With r²SCAN+U, we obtain for BiCu3Fe4O12 (Im-3) an incompressibility of 207 GPa. Calculations on the lithium barium boride Li2Ba2B15 (P4/mmm) with DFT-r2SCAN yield an incompressibility of 148 GPa. With r²SCAN+rVV10, we obtain for stannite Ag2CdGeSe4 an incompressibility of 55 GPa. With DFT-r2SCAN, we obtain for Sc4Fe7Si (P-3m1) an incompressibility of 119 GPa.